We ran ωB97X-D3(BJ) on the vapor-phase oxidative addition (OA) step Pt(CH3)2(CO) + HI → PtH(CH3)2I(CO) (remark: a species has a lower, rearranged form) and found that its Hirshfeld charge on Pt in the product is 0.37 e. We ran r2SCAN+rVV10//rev-vdW-DF2 on Ni(CH2CHCH2)2 adsorbed on Ni/Si-terminated NiSi(111) precovered with 7.8 Ni per nm² (1.16 nm² cell) (remark: the same calculation in rev-vdW-DF2 missed its lab check on clean surfaces; an adsorbed state may be short-lived) and found that its adsorption energy E_ads (negative = bound) is -4.55 eV. When an O atom (neighbours In at 2.09 Å (which has 4 O), In at 2.22 Å (6 O), In at 2.24 Å (6 O), In at 2.45 Å (6 O)) in glassy In2O3 (defect-free, melt-quenched sample 7, broadened by 1 eV, energy scale aligned to the experimental peak of ZnO) is calculated with LAK with a full core hole on r2SCAN geometries (remark: not checked against measurements; a learned potential made the glass), the absolute height of the 1st of 2 peaks in the oxygen K-edge absorption spectrum is 1.18 Mb and the O K-edge XANES peak height (absolute cross section, 2nd of 2 peaks) is 0.55 Mb. We ran ωB97X-D3(BJ) on the product complex for the gas-phase ligand-exchange reaction WH(O)F3 + SiH4 → WH2(O)F2 + SiH3F (2S+1 = 1) and found that its d(W–F) for the bond broken by the reaction is 2.51 angstrom, its Mayer bond order of the W–F bond broken in the reaction is 0.12, its d(Si–H) for the bond broken by the reaction is 3.35 angstrom, its Mayer bond order of the Si–H bond broken in the reaction is 0.00, its d(W–H) for the bond formed by the reaction is 1.70 angstrom and its Mayer bond order of the W–H bond formed in the reaction is 0.95. When Pbca HfO2 with 3.12% Sr cation-site substitution, 1.56% compensating O-site vacancies and 3.12% uncompensated O-site vacancies (zero stress, one Hf31SrO61 special quasirandom structure (SQS)) is calculated with HSE06 on r2SCAN+rVV10 geometries (remark: not checked against measurements), the offset of the highest occupied level from that of the polar Pca2_1 phase, aligned at the anions is 0.50 eV and the conduction-band offset relative to the polar Pca21 phase (anion-aligned) is -0.41 eV. When an O atom (bonded to 2 In and 2 Zn; 2.49 Å from the defect) at interstitial H (charge +1; as a hydroxyl; nearest metals Zn at 2.6 Å, In at 2.6 Å, In at 2.7 Å, In at 2.7 Å and In at 2.8 Å) in amorphous In-Ga-Zn-O (In:Ga:Zn = 5:1:3) is calculated with DFT (r2SCAN) (remark: not checked against measurements; a learned potential made the glass; without the cell's charged background, about 0.2 eV higher per unit of positive charge; with the core hole its sign may differ), the ΔEB(O 1s, initial state) with respect to the pristine-film O average is 0.24 eV and the initial-state O 1s core-level binding energy shift relative to the same atom in the defect-free structure is 0.02 eV. We ran r2SCAN+rVV10 on monoclinic HfO2 (P21/c) alloyed with Y and Nb at 6.25% and 6.25% of the metal sites, respectively (0% biaxial strain relative to the polar phase's (001) plane, lowest-energy orientation for this phase, one Hf28Y2Nb2O64 SQS cell) (remark: not checked against measurements) and found that its energy referenced to the polar Pca21 film is -31.0 meV per formula unit. We ran CCSD(T)//ωB97X-D3(BJ) on the gas-phase protolysis AlH(CH3)F + HF → AlHF2 + CH4 (remark: the same calculation in ωB97M-V missed its lab check on activation energies) and found that its ΔH‡(298 K) relative to separated reactants on the singlet surface is -19.9 kJ/mol. When fcc Rh Σ3(111)[1-10] symmetrical tilt grain boundary with Ag solute (most stable site, solute coverage of 1 atom per 0.75 nm²) is calculated with DFT (r2SCAN), the d_min(Ag-Rh) at the Ag solute is 2.72 angstrom, the Bader charge of solute Ag is 0.05 e and the Ag solute Voronoi volume is 14.4 Å³. We ran DFT (r2SCAN) on interstitial Mn in WO3 (tungstia) (#14) (remark: a lower state may be missing) and found that its no. of unpaired electrons for defect charge +7 is 2, its no. of unpaired electrons for defect charge +4 is 3, its no. of unpaired electrons for defect charge +3 is 4, its no. of unpaired electrons for defect charge +2 is 5, its local magnetic moment on the Mn atom in charge state +4, within its PAW sphere is 2.91 μB and its local magnetic moment on the Mn atom in charge state +3, within its PAW sphere is 3.76 μB. When an unsupported 8-cation-layer (011) slab cleaved from ferroelectric o-HfO2 (Pca21) (polar c axis, O-rich positive face and O-poor negative face, 1 O²⁻ each way per 37 Å² cell) is calculated with PBEsol on r2SCAN+rVV10 geometries (remark: not checked against measurements; includes the effect of the field from its faces' net charge; the bare film is only metastable; it may have no barrier to the lower form; only metastable), the formation energy per surface charge pair, referenced to the bare film (negative values are favorable) is 0.066 eV. We ran HSE06 on r2SCAN geometries on BP (boron monophosphide) (#216) (under [100] uniaxial tensile stress) (remark: past the first instability in r2SCAN; on a coarse k-mesh that may miss the band edges) and found that its band gap at the r2SCAN maximum stress is 0.00 eV. When the band of the rock of CH3 bonded to Si (the 3rd highest in wavenumber of 3 such; one mode per cell) at the reacting site after the step Si-H* + SiMe3(NMe2) → Si-SiMe3* + HNMe2 on H-terminated Si(110) (one H per surface Si atom) (supercell cross-section 1.3 nm²) is calculated with r2SCAN+rVV10 (remark: the product may have lower forms), the vibrational frequency in the harmonic approximation is 679 cm-1 and the harmonic wavenumber ν̃ of the deuterated analogue (D instead of H) is 509 cm-1. When an In atom (with a share of the trapped electrons; neighbours O at 2.18, 2.21, 2.25 and 2.56 Å; nearest metal In at 3.06 Å; 3.71 Å from the defect) at interstitial H (charge -1; as a hydroxyl; nearest metals Ga at 2.4 Å, In at 2.8 Å, Ga at 2.9 Å, Ga at 3.1 Å and Ga at 3.4 Å) in amorphous indium-gallium oxide (1:2 In:Ga) is calculated with r2SCAN ΔSCF (remark: not checked against measurements; a learned potential made the glass; metals trap two of the electrons, and in HSE06 such forms are almost never as stable as charge +1; without the cell's charged background, about 0.2 eV higher per unit of positive charge), the In 3d XPS binding energy shift vs. the mean over In atoms in the defect-free film is -0.45 eV. When a surface Zr atom (bonded to 6 O, and to N of the adsorbate; 1.3 Å below the adsorbate-free surface's top heavy atom) beside intact adsorbed NMe3 on bare monoclinic-phase ZrO2 (-111) substrate (surface coverage 0.75 nm⁻²) is calculated with PBEsol ΔSCF on r2SCAN+rVV10 geometries (remark: its lab check passed, but had no case like this; its calibration, in a metal, may not carry over; less sure for a transition metal in a compound), the Zr 3d5/2 binding energy (referenced to the vacuum level of the adsorbate-free surface, calibrated to one measured line) is 186.39 eV. When substitutional Si on an Hf site near the amorphous HfO2/amorphous In3GaZn2O8 interface (layer: amorphous HfO2, distance from interface 1: 2.5 Å, bonded atoms: 8 O) is calculated with HISS (remark: one site in one model; a metastable level in HSE06; the glass itself may hold the carrier; involves a charge at which the stack's own anions bond to each other; not converged with the cell's size; the same calculation in HSE06 missed its lab check), the +3/+2 CTL referenced to the VBM of amorphous In3GaZn2O8 is 0.50 eV. When Ga on the Hf site next to N on the O site in ordered Hf0.5Zr0.5O2 (#7) (polar orthorhombic phase, Hf and Zr in alternate (001) planes, charge +3, spin 1/2, on the O site with 1 Hf and 2 Zr at a mean 2.11 Å, about C1 symmetry, nucleus: Zr with 7 O at 2.03 to 2.36 Å, 3.31 Å from the atom with the most spin) is calculated with DD-PBE0 on HSE06 geometries (remark: the isotropic part lacks core polarization), the anisotropic component (A∥ − A_iso)/2 of the ⁹¹Zr hyperfine tensor is -1.98 MHz. We ran r2SCAN+rVV10 on the band of the antisymmetric W-F stretch of F bonded to W (mixed with the W-O stretch of OH bonded to Ga and W; the lower in wavenumber of 2 such; one mode per cell) at the reacting site before the step O-WF5* + H2O → O-WF4(OH)* + HF (earlier: WF6 binds at O-H and loses F as HF) on amorphous InGaZnO4 with 6.9 OH/nm² (supercell cross-section 1.2 nm²) (remark: one small patch, and a learned potential made the glass; less sure, as it couples to atoms that were held) and found that its proportion of the band due to the named motion is 57 %. When an ordered monolayer of the thiol C12H23F3S (R-SH → RS* + H*, R = 12,12,12-trifluorododecyl, H* on a surface anion) on bare rutile SnO2(110) (3.11 molecules per nm², 2 per cell) is calculated with BEEF-vdW on rev-vdW-DF2 geometries (remark: not checked against measurements; sensitive to the slab's thickness), the monolayer formation energy per molecule from the uncoated substrate and the vapor (negative values favorable) is -2.13 eV. We ran rev-vdW-DF2 on CH3C(CH)N on Co/Si-terminated CoSi2(110) and found that its d(C_ads–Si_surf), shortest is 1.96 angstrom, its d(C_ads–Co_surf), shortest is 2.01 angstrom, its d(N_ads–Si_surf), shortest is 1.81 angstrom, its length of the C–H bond in the adsorbed state is 1.10 angstrom, its longest C-C bond length in the adsorbate is 1.50 angstrom and its length of the C–N bond in the adsorbed state is 1.34 angstrom. We ran optB86b-vdW on r2SCAN geometries on Fe on the Ta site in TaC (tantalum(IV) carbide) (#225) (rich limits from the elemental reference phases or the onset of spontaneous vacancy formation, neglecting secondary compound phases) (remark: not checked against measurements) and found that its defect formation energy of dissolved Fe, Ta-rich chemical potentials, bulk Fe reference is 2.20 eV and its defect formation energy of dissolved Fe, C-rich chemical potentials, bulk Fe reference is 1.60 eV. We ran LAK on r2SCAN geometries on an O atom (bonded to 4 Ga; 2.61 Å from the defect) at an O vacancy holding one H (charge -1; as H on metal; the missing O was bonded to 3 Ga; nearest metals Ga at 1.4 Å, Ga at 1.5 Å, Ga at 2.6 Å, Ga at 2.8 Å and Ga at 3.4 Å) in glassy Ga2O3 (remark: such values missed their lab check; a learned potential made the glass; the structure isn't a minimum in HSE06; metals trap two of the electrons) and found that its ¹⁷O C_Q is 2.80 MHz. When Mg on Ti's site next to a vacancy of O in rutile TiO2 (P42/mnm) (charge -1, spin 1/2, about C1 symmetry, nucleus: O with 2 Ti at 1.83 to 1.97 Å and 1 Mg at 1.97 Å, 1.97 Å from the atom with the most spin) is calculated with DD-PBE0 on HSE06 geometries, the a_iso(¹⁷O) is 1.90 MHz, the anisotropic part b of the ¹⁷O hyperfine interaction (A∥ = a_iso + 2b) is -0.44 MHz and the Voronoi spin population of the atom is -0.005 electrons. When zinc blende AlN co-doped with 8.33% B and 8.33% La on the cation sites (zero stress, one Al40B4La4N48 special quasirandom structure (SQS)) is calculated with r2SCAN+rVV10, the effective CN of N is 3.3 and the average length of bonds to N is 1.835 angstrom. When layered hexagonal (held flat) GaN with Fe on 4.17% of the cation sites (stress-free, one quasi-random Ga46Fe2N48 cell) is calculated with r2SCAN+rVV10, the effective CN of Ga is 3.5, the average length of bonds to Ga is 1.937 angstrom, the effective CN of Fe is 3.6, the average length of bonds to Fe is 1.965 angstrom, the effective CN of N is 3.5 and the average length of bonds to N is 1.938 angstrom. When K on Si's site in 4H-SiC (P63mc) (4H polytype, quasi-cubic (k) Si site, charge +1, 2 unpaired electrons, no free-carrier scattering, 1e20 defects/cm³, averaged over directions) is calculated with r2SCAN + T-matrix and Boltzmann transport (remark: this method missed its lab check on dopants that give free carriers; the defect's scattering is probably a little low; leaves out scattering by the defect's spin or reorientation), the κph at T = 200 K is 255 W m-1 K-1, the κph at T = 400 K is 122 W m-1 K-1 and the κph at T = 600 K is 85.4 W m-1 K-1. When lanthanum-doped ZrO2 in the polar Pca2_1 phase, La on 6.25% of cation sites with compensating V_O on 1.56% of O sites (+2% biaxial strain relative to the polar phase's (111) plane, lowest-energy orientation for this phase, one Zr30La2O63 SQS cell) is calculated with DFT-PBEsol (remark: not checked against measurements), the shortest pseudocubic lattice parameter is 5.119 angstrom, the intermediate pseudo-cubic cell parameter is 5.147 angstrom and the longest pseudocubic lattice constant is 5.324 angstrom. When Sr on the Mo site in 2H-molybdenum(IV) selenide is calculated with r2SCAN+rVV10, the shortest Sr–Se separation, defect charge 0 is 2.76 angstrom and the Sr displacement from the ideal lattice site, charge state 0 is 0.23 angstrom. We ran rev-vdW-DF2 on CO-precovered Ir(211) (7.3 CO per nm²) with adsorbed IrF6 (cell cross-section 1.09 nm^2) (remark: the layer has a lower arrangement that the search missed) and found that its sum of net atomic Bader charges over the adsorbate is -1.19 e, its adsorption-induced work function change is 0.89 eV and its highest harmonic vibrational frequency of the adsorbate is 632 cm-1. When the dissociation of adsorbed SiHCl3 into adsorbed SiCl3 and H on the Cl-covered, Si-terminated NiSi2(111) surface (8.7 Cl nm⁻²) (cell cross-section 1.15 nm^2) is calculated with harmonic transition-state theory on r2SCAN+rVV10//rev-vdW-DF2 (remark: the same calculation in rev-vdW-DF2 missed its lab check on clean surfaces' barriers; the surface itself rearranges; the barrier may be too high, as the path starts above the reactants' lowest state; the layer rearranges into a higher form than its reference, and a lower one may exist; may be too fast, as any rise to the separated fragments isn't counted), the log10 of the forward rate coefficient in s⁻¹ at 200 °C is -17.1, the log10 of the forward rate coefficient in s⁻¹ at 300 °C is -11.9 and the log10 of the forward rate coefficient in s⁻¹ at 400 °C is -8.2. When aqueous Hf–N bond scission via acid hydrolysis with H3O⁺ in a Hf(OH)3-NHHf(OH)3 cluster representing the oxidized surface of hafnium nitride (3 additional explicit water molecules, 1 M etchant, hydrolysis) is calculated with ωB97M-V/SMD//B3LYP-D4 (remark: this method missed its lab check; the vibrations don't confirm a saddle; the metal has fewer neighbors than in many solids, so may react far more easily than its film; the metal may hold too few waters; ωB97M-V's barriers on metals are below measured ones; forms with a further bridge, which can be much lower, were left out), the ΔG‡ component at 25 °C from the electronic energy in vacuum is 85.0 kJ/mol, the continuum solvation contribution to the Gibbs energy of activation at 25 °C is -23.4 kJ/mol, the zero-point component ΔE_ZPE of the Gibbs activation energy at 25 °C is -5.7 kJ/mol, the thermal enthalpy term in the activation free energy at 25 °C is -0.1 kJ/mol and the −TΔS contribution to ΔG‡ at 25 °C is -0.8 kJ/mol. When B on Si's site next to Ge on Si's site in alpha-quartz SiO2 (P3221) (net spin 2 μB at charge +1 and 1 μB at charge 0, in a metastable form at charge 0) is calculated with HISS (remark: such values missed their lab check), the Eem^vert (e⁻ capture, initial q = +1) is 6.27 eV and the vertical hole photoionization energy of the defect in charge state +1 is 2.70 eV.